First-principles data

Sr$_{4}$GeTe$_{5}$ in I4/mmm
functional: optB88-vdW
hole effective mass (harmonic mean over directions): 0.405 m_e

InB$_{3}$P$_{2}$Sb$_{2}$ in C2
functional: revPBE0
theoretical direct band gap: 1.224 eV

K$_{2}$TiRuC$_{6}$ in Fm$\bar{3}$m
functional: r2SCAN
density of states N(E) averaged over approximately E$_{F}$ ± 0.2 eV: 0.460 states/eV per atom

Ba$_{2}$PdAuP$_{2}$ in P$\bar{6}$m2, pressurized to 2 GPa
functional: MS-PBEl
remark: doubtful: the average over energy may be far from the value at the Fermi level itself, and can even change the other way
density of states N(E) averaged over approximately E$_{F}$ ± 0.2 eV: 0.187 states/eV per atom

Cu$_{2}$SiTeS$_{2}$ in Cc
functional: r2SCAN
E$_{form}$: -0.34 eV per atom

MgZn5S4Te2 in Cm
functional: r2SCAN
remark: without LO-TO splitting
highest-frequency Γ mode without LO–TO splitting: 346 1/cm

CaYIrRh3 in R3m, +1.2% shear strain between [0001] and [1-100]
functional: r2SCAN
average distance from each atom to its closest neighbor: 2.792 Å
min. Ir–1NN distance: 2.633 Å
maximum first-shell bond length around iridium: 2.656 Å

Zr$_{2}$TiVAs$_{2}$ in Immm
functional: r2SCAN+D3(BJ)-ATM
density of states N(E) averaged over approximately E$_{F}$ ± 0.4 eV: 0.463 states/eV per atom

Ge1 Nb2 Si1 V2 in P4mm
functional: r2SCAN
density of states N(E) averaged over approximately E$_{F}$ ± 0.2 eV: 0.502 states/eV per atom

NbNi3 in P63/mmc
functional: PBEsol
lowest ω$_{opt}$(Γ) (< 0 if imaginary): 116.1 1/cm
ρ$_{ab}$ (phonon-limited, 300 K): 22.97 μΩ·cm
phonon-limited resistivity along the c axis at 300 K: 31.75 μΩ·cm
EPC constant λ: 0.276
electron mean free path at 300 K: 8.544 nm

Mg$_{2}$Zn$_{3}$CdO$_{6}$ in P1
functional: HSE06
theoretical electronic band gap: 2.82 eV

CaThBr$_{6}$ in C2/m
functional: LDA (VWN)
theoretical electronic band gap: 3.58 eV

Ga$_{2}$AlBSb$_{4}$ in P3m1
functional: PBEsol
lowest ω$_{opt}$(Γ) (< 0 if imaginary): 35.45 1/cm

epsilon-CoSi, +1.5% uniaxial deformation along [111]
functional: GFN1-xTB (tight binding)
E$_{strained}$ − E$_{unstrained}$: 1.405 meV atom⁻¹
tension-positive uniaxial stress: 2.535 GPa

InSbS4 in P2/m, -0.5% uniaxial strain along [010]
functional: optPBE-vdW
remark: without LO-TO splitting
highest-frequency Γ mode without LO–TO splitting: 323 1/cm

Co$_{6}$CuRuAl$_{4}$ in I4mm
functional: PBEsol
volumetric mass density: 7.475 g/cc
average distance from each atom to its closest neighbor: 2.430 Å
unit-cell parameter a: 3.904 Å
c-axis lattice parameter: 18.25 Å
Cu–neighbour distance averaged over the 14 closest atoms: 2.689 Å
Ru–neighbour distance averaged over the 14 closest atoms: 2.682 Å